DFT results

Compound & Space group & Case & Functional & Lowest zone-centre optic mode frequency (negative when imaginary) [cm-1] \\
\hline
GaAlTeS & No. 156 & - & DFT (LDA) & 68.08 \\
SnMgSe$_{2}$ & No. 186 & uniaxial [1$\bar{1}$00] strain of +1.6%, laterally clamped & r²SCAN+rVV10 & 21.12 \\
Hg$_{3}$Zn$_{5}$S$_{5}$Se$_{3}$ & No. 156 & - & DFT (PBEsol) & 13.47 \\
MgCu$_{2}$GeTe$_{4}$ & No. 121 & (001) in-plane biaxial strain of +4.5%, no out-of-plane cell relaxation & DFT (r2SCAN) & 55.94 \\